Calculated properties

the RPA on a reaction (on r²SCAN's orbitals, with some energies from r²SCAN) gives trigonal Mg3PtAg2 (No. 164) (remark: with the correction of another form of a product) an energy to give off solid Mg by the RPA of 0.26 eV per Mg atom.